Crystal & Space group & Functional & Nearest-neighbor distance averaged over Sn atoms [Å] \\
\hline
ordered Sn0.75Ge0.75Si0.5C & P1 & r²SCAN & 2.282 \\
CPb2Sn & Pmn21 & r²SCAN & 2.151 \\